DFT results

r2SCAN+rVV10 gives Bi_3 adsorbed on pristine β-Si₃N₄(0001) (lowest flat-lying form) (remark: the surface is metastable, as it has a lower form) a shortest Bi-Bi internuclear distance in the cluster of 3.17 Å, a minimum distance to surface N atoms of 2.21 Å, a sum of the Bader charges of the cluster atoms of 1.52 e, a Hirshfeld-partitioned net spin moment on the supported cluster of 0.8 Bohr magnetons and a cluster adhesion energy referenced to the unrelaxed gas-phase cluster in its supported shape (positive means bound) of 8.55 eV.